First-principles data

Calculations on randomly distributed substitutional Cu on W sites in tungsten monocarbide (P-6m2) (concentration 24% on the tungsten sublattice, 11.8 per 100 sites overall) with PBEsol yield a shortest distance from Cu to the nearest Cu of 2.57 Å, a shortest distance from Cu to the nearest W of 2.69 Å, a shortest distance from Cu to the nearest C of 2.02 Å, a shortest distance from W to the nearest W of 2.77 Å, a shortest distance from W to the nearest C of 2.04 Å and a shortest distance from C to the nearest C of 2.43 Å.
With PBEsol, we obtain for randomly distributed substitutional Cu on Ru sites in elemental ruthenium (P63/mmc) (defect-to-lattice-site ratio 12.0:100) a shortest distance from Cu to the nearest Cu of 2.54 Å, a shortest distance from Cu to the nearest Ru of 2.58 Å and a shortest distance from Ru to the nearest Ru of 2.56 Å.